Calculated properties

Compound & Space group & System & Theory & Remark & Result \\
\hline
Ca3AsSb & Pm-3m & - & DFT (PBEsol) & - & cell volume per atom 31.9 A^3/atom \\
chalcopyrite ZnSnP2 & - & Bi_Sn defect, substitution level 1/8 & DFT (PBE) & doubtful: it includes the strain energy of another functional's geometry & substitution energy E_sub 1.31 eV \\